Calculated properties

We ran r2SCAN on Al4P3Sb [P3m1] (on the lattice of Ga4P3Sb) and found that its mean distance to the nearest neighbour is 2.398 Å and its mean distance from the Al site to its 4 nearest neighbours is 2.440 Å. We ran r2SCAN on monoclinic Ba₂MgCdAu₄Zn₄ [C2/m] (keeping the Ba₂MgInAu₄Zn₄ lattice) and found that its mean distance to the nearest neighbour is 2.813 Å and its mean distance from the Cd site to its 12 nearest neighbours is 2.974 Å. When rhombohedral Ba₂CoAl [R3m] (keeping the Ba₂CoGa lattice) is calculated with r2SCAN, the mean distance to the nearest neighbour is 2.918 Å and the mean distance from the Al site to its 3 nearest neighbours is 2.477 Å. We ran PBEsol on monoclinic Pb₂Zn₂SSe₃ [Pm] (keeping the Pb₂Cd₂SSe₃ lattice) and found that its mean distance to the nearest neighbour is 2.618 Å and its mean distance from the Zn site to its 6 nearest neighbours is 2.799 Å. When V2O5 [P-1] (+2% uniaxial strain along [100], other dimensions held) is calculated with rVV10, the mean distance to the nearest neighbour is 1.686 Å and the longest distance from O to its first shell of neighbours is 2.025 Å. When 1T-VS2 [P-3m1] (+2.25% shear strain between [11-20] and [0001]) is calculated with r2SCAN+D3(BJ), the mean distance to the nearest neighbour is 2.350 Å, the shortest distance from S to its first shell of neighbours is 2.350 Å and the longest distance from S to its first shell of neighbours is 2.354 Å. When cubic Ba₂MnTeO₆ [Fm3̄m] (under biaxial strain of +1.5% in the (001) plane, other dimensions fixed) is calculated with HSE06 (remark: not the ground state), the mean distance to the nearest neighbour is 2.160 Å, the shortest distance from Mn to its first shell of neighbours is 2.174 Å and the longest distance from Mn to its first shell of neighbours is 2.232 Å. When orthorhombic VCrPt₄ [Pmmm] (+3% uniaxial deformation along [010], cell otherwise fixed) is calculated with r2SCAN (remark: doubtful), the mean distance to the nearest neighbour is 2.730 Å, the shortest distance from Pt to its first shell of neighbours is 2.695 Å and the longest distance from Pt to its first shell of neighbours is 2.849 Å. When rhombohedral GaAlN₂ [R3̄m] (+2.4% uniaxial deformation along [112̄0], cell otherwise fixed) is calculated with r2SCAN, the mean distance to the nearest neighbour is 2.051 Å, the shortest distance from N to its first shell of neighbours is 2.035 Å and the longest distance from N to its first shell of neighbours is 2.120 Å. When triclinic Ag₄Pb₂S₂Te₃Se [P1] (keeping the Ag₄Sn₂S₂Te₃Se lattice) is calculated with PBEsol, the mean distance to the nearest neighbour is 2.590 Å and the mean distance from the Pb site to its 4 nearest neighbours is 2.999 Å. When monoclinic In₅GaAs₂Bi₄ [C2] (keeping the In₅GaAs₂Sb₄ lattice) is calculated with r2SCAN, the mean distance to the nearest neighbour is 2.637 Å and the mean distance from the Bi site to its 4 nearest neighbours is 2.828 Å. When triclinic Sn₂S₃Se [P1̄] (under biaxial strain of +1.6% in the (100) plane, other dimensions fixed) is calculated with r2SCAN+D3(BJ), the mean distance to the nearest neighbour is 2.608 Å, the shortest distance from Se to its first shell of neighbours is 2.700 Å and the longest distance from Se to its first shell of neighbours is 2.704 Å. When LiH2I [P21/m] is calculated with r2SCAN+D3(BJ) (remark: doubtful), the mean distance to the nearest neighbour is 1.710 Å, the lattice constant c is 9.023 Å and the mean distance from the Li site to its 2 nearest neighbours is 2.500 Å. We ran HSE06+D3 on trigonal AlAsGeSe [P3m1] (keeping the AlAsSiSe lattice) and found that its mean distance to the nearest neighbour is 2.424 Å and its mean distance from the Ge site to its 4 nearest neighbours is 2.435 Å. We ran r2SCAN on orthorhombic BaTaO₃ [Cmmm] (keeping the SrTaO₃ lattice) and found that its mean distance to the nearest neighbour is 2.180 Å and its mean distance from the Ba site to its 12 nearest neighbours is 2.848 Å. We ran r2SCAN on MgZnO2 [Pmmn] (+3% biaxial strain in the (100) plane, other dimensions held) and found that its mean distance to the nearest neighbour is 2.140 Å, its shortest distance from Mg to its first shell of neighbours is 2.128 Å and its longest distance from Mg to its first shell of neighbours is 2.180 Å.